Task: estimate the r²SCAN result for MgZnPdO₄ (Imma).
Answer: Pugh's ratio B/G 2.40, longitudinal elastic wave velocity (v_l) 6.61 km/s, v_t 3.42 km/s, Debye sound velocity v_D 3.83 km/s, Debye temperature 516 K and minimum phonon thermal conductivity 1.5 W/m·K

Q: What does r²SCAN give for CaRu₂Al₁₀ (Cmcm)?
A: The heat of formation is -0.49 eV atom⁻¹.